Simulation summary

* bare m-HfO2(-111) surface, O atom (in C12H10Co2O6; bonded to C, and to Hf of the surface; O-C 1.25 Å, O-surface Hf 2.14 Å) of reacted dicobalt hexacarbonyl tert-butylacetylene (rearranged), coverage 0.76 × 10¹⁴ cm⁻²: r2SCAN ΔSCF on r2SCAN+rVV10 geometries (remark: its lab check passed, but had no case like this; other products may be lower; less sure, as electrons probably drifted into a level that the hole pulls down) O 1s binding energy (referenced to the vacuum level of the adsorbate-free surface, calibrated to one measured line) 537.15 eV, ΔEB(O 1s) relative to the substrate line 1.67 eV, final-state (screening) contribution to the O 1s binding energy shift from the substrate line 0.31 eV
* SiO2 [P41212], tetragonal α-cristobalite, [010] shear on (001) planes, relaxed in all other stresses: DFT-PBEsol (remark: not checked against measurements; the functionals may not fail in the same way; the crystal gives way abruptly) shear strain (engineering) at peak stress 4.4 %